DFT results

Task: estimate the MACE-MPA-0 (machine-learned potential) result for ScTaSe₂Te₂ (P6̄m2, No. 187) (remark: doubtful: it includes the strain energy of another functional's geometry).
Answer: E<sub>f</sub> -0.73 eV/atom

Task: estimate the MACE-MPA-0 (machine-learned potential) result for Co<sub>6</sub>Fe<sub>5</sub>Ti (P2/m, no. 10).
Answer: E<sub>f</sub> -0.10 eV/atom

Q: What does BLYP give for SnMgNa<sub>2</sub> (P6<sub>3</sub>/mmc, no. 194)?
A: The E<sub>f</sub> is -0.28 eV/atom.

Task: estimate the PBE result for Co<sub>3</sub>HfB<sub>4</sub> (P6<sub>3</sub>/m, no. 176).
Answer: E<sub>f</sub> -0.48 eV/atom

Task: estimate the TPSS result for RuFe3Pb4 (R3) (remark: doubtful: it includes the strain energy of another functional's geometry).
Answer: E<sub>f</sub> 0.54 eV/atom

Q: What does PBE give for ScGa<sub>3</sub>O<sub>6</sub> (R3, no. 146) (39% unlike-species pairs, R3 ordering) (remark: doubtful: it includes the strain energy of another functional's geometry)?
A: The E<sub>f</sub> is -2.22 eV/atom.

Q: What does PBE give for CaSrSn2O6 (Fm-3m)?
A: The E<sub>f</sub> is -2.11 eV/atom.

Task: estimate the SevenNet-0 (machine-learned potential) result for HgSn2ZnO4 (P4mm) (remark: doubtful: it includes the strain energy of another functional's geometry).
Answer: E<sub>f</sub> -0.91 eV/atom

Task: estimate the LDA result for Nb3MoS4Se4 (Pm) (remark: doubtful: it includes the strain energy of another functional's geometry).
Answer: E<sub>f</sub> -1.02 eV/atom

Task: estimate the PBE result for MoWSe<sub>2</sub>Te<sub>2</sub> (P-6m2, no. 187) (remark: doubtful: it includes the strain energy of another functional's geometry).
Answer: E<sub>f</sub> -0.28 eV/atom

Q: What does PBE give for Mo<sub>3</sub>Ti<sub>3</sub>Si<sub>5</sub> (Cm, no. 8) (remark: doubtful: it includes the strain energy of another functional's geometry)?
A: The E<sub>f</sub> is -0.10 eV/atom.

Task: estimate the r²SCAN result for Nb<sub>3</sub>TaO<sub>8</sub> (P2/m, no. 10).
Answer: E<sub>f</sub> -2.77 eV/atom

Task: estimate the PBE+D3(BJ) result for Mg3Zn2O5 (I4/mmm) (remark: doubtful: it includes the strain energy of another functional's geometry).
Answer: E<sub>f</sub> -2.23 eV/atom

Q: What does PET-OMat-S (machine-learned potential) give for Ru2MnPt3Ni2 (Cmmm)?
A: The E<sub>f</sub> is 0.00 eV/atom.

Task: estimate the MACE-MPA-0 (machine-learned potential) result for Cu2ScAl3O8 (R-3m).
Answer: E<sub>f</sub> -2.46 eV/atom

Q: What does rSCAN give for VAlC<sub>2</sub> (P3m1, no. 156) (remark: doubtful: it includes the strain energy of another functional's geometry)?
A: The E<sub>f</sub> is 0.03 eV/atom.